First-principles data

Crystal  Symmetry  Theory  Density of electronic states g(E) within roughly 0.4 eV on either side of the Fermi level [states/eV per atom]  DOS spin polarization near E_F [%]  max. atomic spin moment m_s [Bohr magnetons]
Fe6CoPt  I4/mmm, tetragonal  DFT-PBEsol  0.765  -36.17  2.752